Calculated properties

With HSE06, we obtain for La on Hf's site next to Zr on Hf's site in monoclinic HfO2 (P21/c) (charge 0, spin 1/2, about C1 symmetry, nucleus: La with 7 O at 2.24 to 2.44 Å, part of the defect, 2.36 Å from the atom with the most spin) (remark: the isotropic part lacks core polarization) a smallest-magnitude principal value of the ¹³⁹La hyperfine tensor of 87.7 MHz, a ¹³⁹La A-tensor principal component (intermediate in magnitude) of 88.4 MHz and a largest-magnitude principal value of the ¹³⁹La hyperfine tensor of 210 MHz.
With HSE06, we obtain for Zr replacing La (Zr_{La}) in hexagonal lanthana (P-3m1, trigonal) (charge 0, spin 1/2, about Cs symmetry, nucleus: La with 7 O at 2.36 to 2.69 Å, 4.02 Å from the atom with the most spin, mean of 2 alike) (remark: hardly checked against measurements for such a metal; this charge is never the stable one; the isotropic part lacks core polarization) a smallest-magnitude principal value of the ¹³⁹La hyperfine tensor of 12.1 MHz, a ¹³⁹La A-tensor principal component (intermediate in magnitude) of 12.4 MHz and a largest-magnitude principal value of the ¹³⁹La hyperfine tensor of 14.1 MHz.